First-principles data

CsRbHgTe (space group F-43m), As substituting for Te, 1 in 8
functional: DFT-PBEsol
substitutional energy: 2.66 eV

Ta₄N₅ (space group I4/m, tetragonal), P_N center (4-fold site), site fraction 1/20
functional: DFT-r2SCAN
substitutional energy: 3.45 eV

BaGe₂As₂ (space group P4₂mc, tetragonal), Se_As center, site fraction 1/16
functional: DFT-PBEsol
substitutional energy: -0.47 eV

Ba₂LaRuO₆ (space group P1̄, triclinic), Ir_Ru center, site fraction 1/4
functional: DFT-PBEsol
remark: not the ground state; doubtful
substitutional energy: 0.70 eV

YAuAl (space group Pnma, orthorhombic), Cd_Au center, site fraction 1/8
functional: MS0
remark: doubtful: it includes the strain energy of another functional's geometry
substitutional energy: 1.66 eV

CuGePSe (space group R3m, rhombohedral), Sb_Se center, site fraction 1/13
functional: DFT-PBEsol
substitutional energy: 1.41 eV

Y₃Pd₂ (space group R3̄, rhombohedral), Zr_Y center (10-fold site), site fraction 1/18
functional: MACE-MPA-0 (machine-learned potential)
substitutional energy: 0.66 eV

Sc₄P₃Te (space group P6₃/mmc, hexagonal), S_P center (site 1 of 2), site fraction 1/18
functional: DFT-HSE06
substitutional energy: -0.89 eV

LaIr₄B₄ (space group P4₂/n, tetragonal), Al_B center, site fraction 1/16
functional: r2SCAN+SOC
remark: doubtful: it includes the strain energy of another functional's geometry
substitutional energy: 0.54 eV

AgNiTe₂ (space group R3̄m, rhombohedral), Co_Ag center, site fraction 1/7
functional: DFT-r2SCAN
substitutional energy: 0.94 eV

LaNiAuSn2 (space group Cmme), Bi substituting for Sn (5-fold site), 1 in 12
functional: WC
remark: doubtful: it includes the strain energy of another functional's geometry
substitutional energy: 0.57 eV

Co₂FeSi (space group Fm3̄m, cubic), Al_Co center, site fraction 1/16
functional: DFT-HSE06
remark: doubtful: it includes the strain energy of another functional's geometry
substitutional energy: 2.04 eV